Calculated properties

When CGe3 (Imm2, no. 44) is calculated with PBEsol, the density of states within about 0.4 eV of the Fermi level is 0.126 states/eV per atom, the shear modulus (Hill average) is 67.40 GPa, the Young's modulus (Hill average) is 165.6 GPa, the highest zone-centre vibration of the computed cell is 645.4 cm⁻¹, the energy of mixing from Ge and C in the P63/mmc structure is 399.0 meV/atom and the Poisson's ratio (Hill average) is 0.228.
We ran WC on stannite Ag2S4SnZn ((001) plane strained biaxially by +1%) and found that its lowest optical phonon at the zone centre (negative if imaginary) is 35.09 cm⁻¹.
When Rb2ScInIBr5 (P1) is calculated with PBEsol, the longitudinal speed of sound in a polycrystal is 2.401 km/s, the transverse speed of sound in a polycrystal is 1.119 km/s and the elastic Debye temperature is 113.2 K.
We ran PBEsol on CaPb4S3Se2 (C2/m, no. 12) and found that its volume is 26.3 Å³/atom.